| compound | symmetry | functional | result |
|---|---|---|---|
| LaAgTi2O6 | Cmmm | r²SCANh | magnetic moment 0.00 μB/atom |
| orthorhombic LiSiB6 | Imma, orthorhombic | HSE06 | theoretical least direct gap 2.75 eV |